| formula | symmetry | case | method | remark | result |
|---|---|---|---|---|---|
| hexagonal close-packed Re | - | - | LAK | not checked against measurements; the lattice has imaginary phonons at 295 K in one or more functionals | ballistic conductance per unit area across the (0001) plane 1.46 ×10¹⁵ S/m²; ballistic conductance per unit area across the (10-10) plane 1.02 ×10¹⁵ S/m²; ballistic conductance per unit area across the (11-20) plane 1.02 ×10¹⁵ S/m²; ballistic conductance per unit area across the (10-11) plane 1.13 ×10¹⁵ S/m²; ⟨G/A⟩ in the ballistic limit, averaged over all plane normals 1.17 ×10¹⁵ S/m² |
| amorphous In-Zn oxide (In:Zn = 1:1) | - | In atom (with a share of the trapped electrons; neighbours O at 2.13, 2.18, 2.21, 2.22 and 2.62 Å; nearest metal In at 2.93 Å; 2.56 Å from the defect) at interstitial H (charge -1; as a hydroxyl; nearest metals Zn at 2.5 Å, In at 2.6 Å, In at 2.7 Å, Zn at 2.8 Å and In at 2.8 Å) | LAK on r2SCAN geometries | such values missed their lab check, which had only other elements; a learned potential made the glass; it may ionize in a larger cell; metals trap two of the electrons, and in HSE06 such forms are almost never as stable as charge +1; includes a lasting rearrangement of the glass; the sign means little, as η is near 1 | ¹¹⁵In C_Q -232 MHz; asymmetry parameter η of the electric field gradient tensor 0.92 |
| clean Rh(111) surface | - | C atom (in C2H6N; bonded to 3 H and N; one of 2 alike) of reacted Sn(NMe2)4 (split into C6H18N3Sn (on Rh) and C2H6N (on Rh)), adsorbate coverage of 1.01 per nm² | r2SCAN ΔSCF on r2SCAN+rVV10 geometries | not checked against measurements; other products may be lower | ΔBE(C 1s) relative to C bound to 3 H and N in TDMASn vapor after adding the pre-adsorption work function φ -0.58 eV; ΔE_initial(C 1s) relative to C bonded to 3 H and N in Sn(NMe₂)₄(g), after adding the work function Φ of the adsorbate-free surface 1.91 eV; final-state (screening) part of the C 1s shift (relative to C bonded to 3 H and N in gaseous Sn(NMe2)4, after adding the adsorbate-free surface's work function) -2.49 eV |
| Nb2OsB2 | P4/mnc | cell and coordinates from the r²SCAN meta-GGA | HSE06 + Boltzmann transport with a constant mean free path | the same calculation in r2SCAN missed its lab check | apparent carrier density 1/(e·abs(⟨RH⟩)) at 295 K 3.78 ×10²² cm⁻³; Hall mobility per nm of mean free path at 295 K 0.834 cm²/Vs |
| ScAl7N8 | Cm | interstitial B atom, alloy with ordered site occupancies | DD-RSH-CAM | a lower state may be missing; this method missed its lab check on levels | emission linewidth at 300 K for hole capture by the +2 charge state 0.81 eV |
| Ca-doped polar orthorhombic HfO2 (Pca2₁) with Ca on 3.12% of cation sites and charge-compensating vacancies on 1.56% of O sites | - | zero pressure, single Hf31CaO63 SQS realization, uniform (no nucleation or domain walls) switching through the tetragonal phase | DFT-LDA | the same calculation in r2SCAN+rVV10 missed its lab check; real films switch at far lower fields | Ec,int from the path's maximum slope, forward direction 13.8 MV/cm; intrinsic coercive field from max. dE/dP along the path, backward switching 12.3 MV/cm |
| dissociative electron ionisation of an isolated NO2 molecule giving neutral NO, O⁺ and 2 outgoing electrons | - | - | B2GP-PLYP-D3(BJ)//ωB97X-D3(BJ) | not checked against measurements | thermochemical threshold at 0 K 16.75 eV |
| SiO2 (amorphous, Si-CH3 coverage 4.1 nm⁻²) | - | surface C atom (bonded to 3 H, and to B of the adsorbate; 2.0 Å below the adsorbate-free surface's top heavy atom) beside reacted BF3 (split into CH3BF2 (with CH3 from the slab, with no bond to the surface) and F (on Si)), adsorbate coverage of 0.69 per nm² | PBEsol ΔSCF on r2SCAN+rVV10 geometries | its lab check passed, but had no case like this; one small patch, and a learned potential made the glass; other products may be lower | C 1s BE (vs. E_vac of the adsorbate-free surface, one-point calibration to experiment) 289.10 eV |
| amorphous In-Ga-Zn oxide (In:Ga:Zn = 4:2:3) | - | O atom (bonded to 2 In and 1 Ga at 1.84 to 2.17 Å), defect-free, quenched sample 6 | r2SCAN meta-GGA | such values missed their lab check; a learned potential made the glass | oxygen-17 quadrupolar coupling C_Q -3.62 MHz; asymmetry parameter η of the electric field gradient tensor 0.61 |
| InP | F-43m | cleavage through a sheet of interstitial H in the (110) plane, 4.05 H per nm² or 1 per primitive cell of the plane, neutral cell, cut between atomic planes 2.09 Å apart, with In and P outermost on both sides | r2SCAN+rVV10 on r2SCAN geometries | not checked against measurements | relaxed ΔW_sep per H atom (bulk-to-surface E_seg, negative if embrittling) -1.30 eV; relative change in relaxed work of separation with respect to the pure crystal -50.0 %; Griffith work of fracture after relaxation (both fracture surfaces together) 0.840 J/m2 |
| amorphous InGaZnO4 of low density (5.53 g/cm³) | - | In atom (with a share of the trapped electrons; neighbours O at 2.22, 2.23 and 2.26 Å; H at 1.82 Å; nearest metal In at 2.84 Å; 1.82 Å from the defect) at an O vacancy holding one H (charge -1; as H on metal; the missing O was bonded to 4 In; nearest metals In at 1.9 Å, In at 2.0 Å, In at 2.5 Å, In at 2.7 Å and Ga at 3.6 Å) | HSE06 ΔSCF on r2SCAN geometries | not checked against measurements; a learned potential made the glass; metals trap two of the electrons, and in HSE06 such forms are almost never as stable as charge +1; includes a lasting rearrangement of the glass; without the cell's charged background, about 0.2 eV higher per unit of positive charge | ΔEB(In 3d) with respect to the pristine-film In average -0.28 eV |
| P-doped amorphous SiO2 (PSG) with eight Si atoms for every P atom (simulation cell Si32P4O74) | - | reaction P=O + HF → P(F)-OH of one molecule with one P=O bond, at one 1.46 Å P=O bond of the attacked PO4 unit, selected for low transition-state energy, the doubly bonded O bound to 1 P | transition-state theory on r2SCAN+rVV10 | not checked against measurements; the glass is a bond-switching model; other bonds change too; the highest of 2 saddles; rough, as the saddle's unstable mode wasn't resolved; no tunnelling or back reaction | log10 of the pre-exponential factor in s⁻¹ at 900 °C, including the zero-point contribution 12.2 |
| c-Si | - | N–C defect pair (N_{i}–C_{i}), charge -1, atom: Si with 1 N at 1.74 Å, 1 C at 1.80 Å and 3 Si at 2.31 to 2.45 Å, 1.7 Å from the defect | r2SCAN ΔSCF | such values missed their lab check; one k-point can split like atoms by about 0.3 eV; the frozen core may make Si's shifts 10 to 20% too large | change in silicon 2p binding energy from its perfect-crystal value -0.14 eV; initial-state Si 2p binding-energy shift with respect to the pristine crystal -0.49 eV; final-state contribution to the Si 2p core-level shift relative to the perfect crystal 0.35 eV |
| gaseous W(CO)3(N2)⁻ | - | doublet, anion of: tricarbonyl(dinitrogen)tungsten | ωB97X-D3(BJ) | - | Hirshfeld charge of the tungsten atom 0.11 e; algebraically smallest Hirshfeld charge of an individual carbon monoxide ligand -0.28 e; highest sum of the C and O Hirshfeld charges within one carbonyl ligand -0.27 e; Hirshfeld charge on the dinitrogen ligand -0.29 e; integrated spin density on the W atom (Hirshfeld partitioning) 0.29; lowest integrated Hirshfeld spin density on a single carbonyl ligand 0.00 |
| a free-standing (001) film of 2 cation layers cut from polar orthorhombic (Pca21) Hf0.5Zr0.5O2 | - | polar axis c, Hf and Zr in alternate planes, with 1 × (OH⁻ added on the positive face and H⁺ added on the negative face) per 26 Å² cell | one-shot HSE06 on r2SCAN+rVV10 orbitals and geometries | not checked against measurements; it may have no barrier to the lower form; rough, as the bare film leaves this phase; only metastable | reaction energy relative to the bare film per pair of charges added to the surfaces, with uptake of H2O (negative if favorable) -0.417 eV |
| Ta((CH3)3CN)(N(CH3)2)3 adsorbed on N-terminated ε-TaN(10-11) | - | - | optB88-vdW//rev-vdW-DF2 | the same calculation in rev-vdW-DF2 missed its lab check on binding energies; some starts fell apart, so it may be short-lived | ΔG of adsorption at 200 °C and a pressure of 10 Pa, harmonic adsorbate model -2.40 eV; ΔG of adsorption at 300 °C and a pressure of 10 Pa, harmonic adsorbate model -2.02 eV; ΔG of adsorption at 400 °C and a pressure of 10 Pa, harmonic adsorbate model -1.64 eV |
| amorphous indium gallium zinc oxide with an atomic ratio of In:Ga:Zn = 3:1:1 | - | O atom (bonded to 3 In and 1 Zn at 1.97 to 2.30 Å), defect-free, melt-quenched sample 3 | r2SCAN with semicore states | such values missed their lab check; a learned potential made the glass | oxygen-17 quadrupolar coupling C_Q 2.46 MHz |
| wurtzite GaN | P6_3mc | B dopant on a N site | r2SCAN meta-GGA | - | nearest-neighbor B-N distance (charge state +4) 1.50 Å; B off-site displacement, q = +4 3.06 Å; nearest-neighbor B-Ga distance (charge state -2) 1.93 Å; B off-site displacement, q = -2 0.01 Å |
| amorphous TiO2 with 4.1 OH/nm² | - | reaction O-H* + MoOF4 → O-MoOF3* + HF, slab cell with a surface area of 1.46 nm² | r2SCAN+rVV10 | this method missed its lab check on barriers; one patch of a glass that a learned potential made | energy barrier with respect to the adsorbed state 0.64 eV; apparent barrier (transition state vs. separated reactants) -0.85 eV |
| amorphous indium gallium zinc oxide with an atomic ratio of In:Ga:Zn = 4:1:1 | - | O atom (bonded to 3 In and 1 Ga; 2.82 Å from the defect) at an O vacancy holding one H (charge +1; as H on metal; the missing O was bonded to 2 In and 2 Ga; nearest metals Ga at 1.8 Å, Ga at 2.0 Å, In at 2.3 Å, In at 2.4 Å and Ga at 3.4 Å) | r2SCAN meta-GGA | not checked against measurements; a learned potential made the glass; without the cell's charged background, about 0.2 eV higher per unit of positive charge; with the core hole its sign may differ | O 1s BE shift (initial state only) vs. mean O BE of the defect-free film 0.39 eV; initial-state O 1s core-level shift (CLS) from the same atom's binding energy in the pristine structure 0.09 eV |
| monoclinic HfO2 | - | Re dopant on a Hf site, μ_tot(q = +2) = 1 μB, μ_tot(q = +1) = 2 μB | HISS | this method missed its lab check | (+1/+2) double donor level above the valence band 2.10 eV; (+1/+2) double donor level below the conduction band 4.47 eV |
| Pca2₁ ZrO2 with La on 12.5% and Nb on 12.5% of the cation sites | - | cell and ions relaxed to zero stress, single Zr24La4Nb4O64 SQS cell | DFT (PBEsol) | not checked against measurements; the polar phase is strongly distorted | average high-frequency dielectric constant ε∞ 5.55 |
| Ta2AlC | P6_3/mmc | Cu dopant on an Al site | optB86b-vdW on r2SCAN geometries | not checked against measurements | heat of solution of copper (references: bulk Cu and bulk Al) 0.90 eV |
| NiAl | Pm-3m | Br trapped at a vacancy of Al | r2SCAN+rVV10 on rescaled r2SCAN geometries | not checked against measurements; the small cell strains the interstitial, raising its energy; the lone vacancy reconstructs, with one Ni atom moved from its own site to a site of Al | log10 of the vacancy concentration per host atom required to trap 50% of the Br at 100 °C -76.1; log10 of the vacancy concentration per host atom required to trap 50% of the Br at 400 °C -41.9; log10 of the vacancy concentration per host atom required to trap 50% of the Br at 800 °C -26.1 |